Sn3Ge2 (space group Imm2) by PET-OMat-S (machine-learned potential) => formation energy per atom 0.05 eV per atom
hexagonal MgV₄GaC₂ (space group P-6m2) by PET-OMAD-S (machine-learned potential) => shear modulus (VRH average) 87.78 GPa, modulus of elasticity (Hill average) 217.2 GPa, elastic tensor component C11 258.5 GPa, elastic tensor component C12 82.37 GPa, elastic tensor component C13 78.29 GPa, elastic tensor component C33 245.3 GPa
Ti2MoCr (space group Fm-3m) by PBEsol+SOC (remark: not the ground state) => net magnetic moment μ 0.63 μ_B/atom
orthorhombic ordered Hf₀.₅Ti₁.₅N (space group Amm2) by GGA-PBEsol => volume per atom 12.8 Å3/atom